Computed values

We ran r2SCAN on HSE06 geometries on Ir incorporated on the Ga sublattice in zincblende GaAs (charge 0, spin 1, about Cs symmetry, nucleus: As with 1 Ir at 2.41 Å and 3 Ga at 2.46 to 2.47 Å, 2.41 Å from the atom with the most spin) (remark: the ground state is unsure) and found that its quadrupole coupling eQVzz/h of ⁷⁵As is -18.4 MHz and its net spin on the atom (in its Voronoi cell) is 0.155 electrons.